DFT results

ZnPb4S2Te3 (R3m)
functional: PBEsol
formation energy: -0.25 eV per atom

Ba2SrMn2O8 (R-3m)
functional: HSE12
net magnetic moment: 0.31 μB per atom

3R-NbSe2 (R3m), -1.5% uniaxial strain along [11-20]
functional: r2SCAN
density of states within about 0.2 eV of the Fermi level: 0.896 states/eV per atom
mean Fermi velocity: 2.395 10⁵ m/s

Sn2Si2CGe3 (Amm2), -4.5% strain applied along the [001] axis
functional: r2SCAN
energy relative to the unstrained cell: 12.10 meV/atom
uniaxial stress, positive in tension: -3.766 GPa

NbVW (P4/nmm)
functional: HSE06
computed band gap: 0.00 eV

Al4Si4AsP3 (Cm)
functional: SOGGA
remark: doubtful: it includes the strain energy of another functional's geometry
formation energy: -0.24 eV per atom

GdTeSe2O (P4/nmm), +1.2% shear strain between [100] and [001]
functional: PET-OMat-S (machine-learned potential)
remark: without LO-TO splitting
highest zone-center phonon frequency: 435 cm⁻¹

Y2ZrO3 (I4/mmm)
functional: r2SCAN
remark: doubtful
density of states within about 0.2 eV of the Fermi level: 0.292 states/eV per atom

Ti5MoSi2 (P-4m2)
functional: PBEsol
volume: 14.8 Å³ per atom

Sr2P2O7 (C2/m)
functional: TPSS
computed band gap: 5.44 eV

YRe2Ga2C (P4/mmm)
functional: HSE06
volume: 15.6 Å³ per atom

CsKHgF6 (P3m1)
functional: mTASK
remark: doubtful: the average over energy may be far from the value at the Fermi level itself, and can even change the other way
density of states within about 0.2 eV of the Fermi level: 1.086 states/eV per atom